Computed values

We ran r2SCAN on HSE06 geometries on a pair made of a P atom occupying a C lattice site and the C vacancy in 4H-SiC (4H polytype, charge 0, spin 1/2, on the hexagonal site of C and the quasi-cubic site of C, about Cs symmetry, nucleus: P with 4 Si at 2.14 to 2.26 Å, part of the defect, 3.4 Å from the atom with the most spin) (remark: this charge is never the stable one; the isotropic part lacks core polarization) and found that its A_iso(³¹P) is -17.0 MHz and its dipolar ³¹P hyperfine coupling T (A∥ = A_iso + 2T) is -0.99 MHz.